| crystal | system | functional | remark | result |
|---|---|---|---|---|
| Si(001)-(2×1):H surface, apart from the reacting sites | reaction GeCl4(g) → GeCl3* + Cl* (dissociative adsorption) at the two atoms of one dimer (bare Si and bare Si), 2.36 nm² cell | transition-state theory on rev-vdW-DF2//r2SCAN+rVV10 | r2SCAN+rVV10 missed its lab check on barriers | log10 of the rate constant of crossing the barrier in s⁻¹ (from the adsorbed state, 800 °C) 11.5; log10 of the rate constant of crossing the barrier in s⁻¹ (from the adsorbed state, 1000 °C) 11.6 |
| a-SiO$_{2}$ with 4.1 OH/nm² | reaction O-H* + O-Hf(NEt2)3* → (O)2Hf(NEt2)2* + HNEt2 (later ligand exchange; following O-H* + Hf(NEt2)4 → O-Hf(NEt2)3* + HNEt2; the grafted Hf is bonded to one O of the surface), 1.45 nm² cell | transition-state theory on rev-vdW-DF2//r2SCAN+rVV10 | r2SCAN+rVV10 missed its lab check on barriers; may be largely strain; one patch of a glass that a learned potential made | log10 of the rate constant of crossing the barrier in s⁻¹ (100 °C) 10.4; log10 of the rate constant of crossing the barrier in s⁻¹ (200 °C) 10.8; log10 of the rate constant of crossing the barrier in s⁻¹ (300 °C) 11.1; log10 of the rate constant of crossing the barrier in s⁻¹ (400 °C) 11.3 |
| H-precovered Si(001)-(2×1), reaction site excepted, with one Ge atom in the subsurface directly under the site | reaction SiH2Cl2(g) → SiH2Cl* + Cl* (dissociative adsorption) at the two atoms of one dimer (bare Si and bare Si), 2.36 nm² cell | transition-state theory on ωB97M-V//r2SCAN+rVV10 | r2SCAN+rVV10 missed its lab check on barriers | log10 of the rate constant of crossing the barrier in s⁻¹ (from the adsorbed state, 800 °C) 11.2; log10 of the rate constant of crossing the barrier in s⁻¹ (from the adsorbed state, 1000 °C) 11.3 |
| Si(001)-(2×1):H at an in-plane strain of −3.0% | reaction Sn (second layer) + Si (top layer) → Sn (top layer) + Si (second layer) (direct exchange between the top two layers; the two bonded atoms swap places directly, with no adatom or vacancy to help), 2.22 nm² cell | transition-state theory on r2SCAN+rVV10 | not checked against measurements | log10 of the rate constant of crossing the barrier in s⁻¹ (400 °C) -4.2; log10 of the rate constant of crossing the barrier in s⁻¹ (600 °C) -0.1; log10 of the rate constant of crossing the barrier in s⁻¹ (800 °C) 2.6; log10 of the rate constant of crossing the barrier in s⁻¹ (1000 °C) 4.4 |